First-principles data

Crystal, Theory, CO2 binding energy [kJ/mol], C2H2 binding energy [kJ/mol], E_b(Xe) [kJ/mol]
[Ni(SnF6)(pyrazine)2]_n (ε = +0.5%), r2SCAN-D4, 65.2, 59.6, 31.6
Cu(aminopyrazine)(pyrazine)SiF6, r2SCAN-D4, 55.8, 51.9, 29.4